According to HSE06 + spin-orbit coupling, In0.125Ga0.875N/In0.25Al0.4375Ga0.3125N on In0.125Ga0.875N(0001) (remark: this method failed a lab check: barrier for holes) has a valence band discontinuity ΔEv (positive if higher in In0.125Ga0.875N) of 0.240 eV.

At the level of a dielectric-dependent hybrid + spin-orbit coupling, KTa0.25Nb0.75O3/YLuO3 on PrScO3(001) (remark: the hole barrier from the first layer into the second missed its lab check) shows a valence band discontinuity ΔEv (positive if higher in KTa0.25Nb0.75O3) of -0.026 eV.

At the HSE06 + spin-orbit coupling level, GaN/In0.125Al0.375Ga0.5N on GaN(0001) (remark: this method failed a lab check: barrier for holes) shows a valence band discontinuity ΔEv (positive if higher in GaN) of 0.175 eV.

At the HSE06 + spin-orbit coupling level, In0.1875Al0.625Ga0.1875N/In0.1875Al0.8125N on GaN(0001) (remark: this method failed a lab check: barrier for holes) shows a valence band discontinuity ΔEv (positive if higher in In0.1875Al0.625Ga0.1875N) of 0.111 eV.

At the HSE06 + spin-orbit coupling level, gallium nitride/In0.375Al0.5Ga0.125N on ZnO(0001) (remark: this method failed a lab check: barrier for holes) shows a valence band discontinuity ΔEv (positive if higher in GaN) of 0.105 eV.

According to HSE06 + spin-orbit coupling, In0.1875Al0.8125N/Al0.25Ga0.75N on GaN(10−10) (remark: this method failed a lab check: barrier for holes) has a valence band discontinuity ΔEv (positive if higher in In0.1875Al0.8125N) of -0.222 eV.

According to HSE06 + spin-orbit coupling, In0.125Al0.6875Ga0.1875N/AlN on AlN(0001) (remark: this method failed a lab check: barrier for holes) has a valence band discontinuity ΔEv (positive if higher in In0.125Al0.6875Ga0.1875N) of 0.409 eV.

According to HSE06 + spin-orbit coupling, In0.6875Ga0.3125As0.875Sb0.125/Al0.25Ga0.75Sb on InAs(001) has a valence band discontinuity ΔEv (positive if higher in In0.6875Ga0.3125As0.875Sb0.125) of -0.318 eV and a theoretical Eg(In0.6875Ga0.3125As0.875Sb0.125) of 0.161 eV.

At the HSE06 + spin-orbit coupling level, In0.3125Al0.6875N/Al0.5Ga0.5N on GaN(0001) (remark: this method failed a lab check: barrier for holes) shows a valence band discontinuity ΔEv (positive if higher in In0.3125Al0.6875N) of 0.125 eV.

At the HSE06 + spin-orbit coupling level, In0.1875Ga0.8125N/In0.3125Al0.6875N on ZnO(0001) (remark: this method failed a lab check: barrier for holes) shows a valence band discontinuity ΔEv (positive if higher in In0.1875Ga0.8125N) of 0.329 eV.